| Compound | Symmetry | Method | Principal EFG component V_zz at the Nb site [×10²¹ V/m²] | EFG asymmetry (Nb) | Magnitude of C_Q(Nb) [MHz] | Highest-frequency Nb NQR line [MHz] |
|---|---|---|---|---|---|---|
| Cl6NbO4Pr3 | P63/m | r2SCAN meta-GGA | -3.79 | 0.00 | 29.3 | 4.89 |